DFT results

## CH₃CH₂OH(ads) → CH₃CHOH(ads) + H(ads) on Mo(110) at a C₆H₆ precoverage of 1.7 nm⁻², surface cell area 1.75 nm²
RPBE//rev-vdW-DF2 results
reverse barrier height, E_b,rev, from products at infinite separation on the surface: 0.89 eV

## H loss from adsorbed SiH₃CH₃ to give SiH₂CH₃* and H* on the Co/Si termination of CoSi(100) after preadsorption of 3.4 CH₂CHCH₂/nm², surface cell area 1.17 nm²
RPBE//rev-vdW-DF2 results
remark: the layer rearranges into a higher form than its reference, and a lower one may exist; the barrier may be too high, as the path starts above the reactants' lowest state
reverse barrier height, E_b,rev, from products at infinite separation on the surface: 0.18 eV

## the reaction CH3OH* → CH2OH* + H* on Ru(0001) precovered with 2.5 acac per nm², 1.59 nm² cell, acac: acetylacetonate
RPBE//rev-vdW-DF2 results
remark: the barrier may be too high, as the path starts above the reactants' lowest state
reverse barrier height, E_b,rev, from products at infinite separation on the surface: 0.78 eV
E_TS relative to the gas-phase reactant: 0.65 eV

## decomposition of SiH₂I₂* to SiHI₂* + H* over silicon-terminated Mo₃Si(110) with preadsorbed chlorine (8.9 atoms/nm²), surface cell area 1.35 nm²
optB88-vdW//rev-vdW-DF2 results
remark: the same calculation in rev-vdW-DF2 missed its lab check on clean surfaces' barriers; the surface itself rearranges; the barrier may be too high, as the path starts above the reactants' lowest state; the layer rearranges into a higher form than its reference, and a lower one may exist
reverse barrier height, E_b,rev, from products at infinite separation on the surface: 1.83 eV